Crystal & Space group & System & Theory & Volume [Å³ per atom] \\
\hline
tetragonal PbBi$_2$Ca & P4/mmm & +0.5% [100] uniaxial strain & SevenNet-l3i5 (machine-learned potential) & 31.3 \\